compound, symmetry, case, observed, theory, remark, surface energy [J/m2]
α-CaF₂, -, "(1 1 1) surface plane, 6.3 Å film", "surface energy 0.45 J/m² (fluorite, single crystal, (111) face, cleavage)", SevenNet-l3i5 (machine-learned potential), -, 0.39
orthorhombic MoW₂Si₆, "C222, No. 21", "(0 0 1) surface plane, 13.3 Å film", -, AM05, doubtful: it includes the strain energy of another functional's geometry, 2.38
monoclinic Cr₂Nb₂CN, "P2₁/m, No. 11", "(0 1 0) surface plane, 6.1 Å film", -, r2SCAN+rVV10, doubtful: it includes the strain energy of another functional's geometry, 3.56
HfVO4, P21, "(100) surface, 14.4 Å film", -, PET-OMat-S (machine-learned potential), -, 1.20
rocksalt NiO, -, "(0 0 1) surface plane, 10.2 Å film", -, PET-OMat-S (machine-learned potential), not the ground state, 0.92
hexagonal MoN, "P6₃/mmc, No. 194", "(11-20) surface plane, 7.1 Å film", -, LDA, -, 2.91
monoclinic AlScN₂, "Cm, No. 8", "(0 1 0) surface plane, 5.1 Å film", -, PBEsol, -, 1.82
orthorhombic Ni₃GeSi₂, "Pmmn, No. 59", "(0 0 1) surface plane, 4.8 Å film", -, PBE, -, 1.29